First-principles data

When the (100) surface of RuRh2Pt (I4/mmm) (9.5 Å film) is calculated with OFR2, the vacuum work function is 5.15 eV.

When the (110) surface of Sr2Ca (I4/mmm) (14.5 Å film) is calculated with BEEF-vdW, the vacuum work function is 2.73 eV.

We ran DFT-LDA on the (010) surface of AgGe2As3 (#9) (18.3 Å film) (remark: doubtful) and found that its vacuum work function is 4.91 eV.

We ran r2SCAN+D3(BJ) on a sheet of VTe5 (Cmcm) (1 layer) (remark: doubtful: the k-mesh, or the interpolation on it, may be too coarse) and found that its vacuum work function is 4.46 eV.

When the (101) surface of SrNi2Ge2 (I4/mmm) (15.3 Å film) is calculated with DFT (r2SCAN), the vacuum work function is 4.34 eV.

We ran DFT (r2SCAN) on the (110) surface of TiTa2Ru4Al (P4/mmm) (10.9 Å film) and found that its vacuum work function is 4.60 eV.

When the (10-10) surface of Sc3Ru2PdIn3 (#189) (13.2 Å film) is calculated with DFT (PBEsol), the vacuum work function is 3.87 eV.

We ran DFT-LDA on the (10-10) surface of Ca6NiAs2 (#189) (20.4 Å film) and found that its vacuum work function is 2.46 eV.

When the (100) surface of Mg8Bi (#139) (9.7 Å film) is calculated with DFT (r2SCAN), the vacuum work function is 3.57 eV.

When the (100) surface of CaAuGa (#44) (9.0 Å film) is calculated with rMS-RPBEl, the vacuum work function is 3.36 eV.

We ran mBEEF on the (110) surface of GaAlGe (#216) (11.0 Å film) and found that its vacuum work function is 4.56 eV.

We ran DFT (PBEsol) on the (11-20) surface of corundum-type V2O3 (R-3c) (7.2 Å film) (remark: doubtful) and found that its vacuum work function is 4.39 eV. Experimentally, V2O3 (R-3c) has a work function of 4.9 eV (photoemission spectroscopy).

When the (110) surface of Ta2WC3 (#139) (8.8 Å film) is calculated with DFT (r2SCAN), the vacuum work function is 3.77 eV.

When the (101) surface of Zr4CoAg (#124) (8.3 Å film) is calculated with DFT (PBEsol), the vacuum work function is 3.59 eV.

When the (10-11) surface of Pt3Ag2 (R-3m) (4.8 Å film) is calculated with DFT (PBEsol), the vacuum work function is 5.33 eV.

When a (10-10)-oriented film of CoSn (about 10 Å thick) is calculated with DFT (r2SCAN), the vacuum work function is 4.29 eV.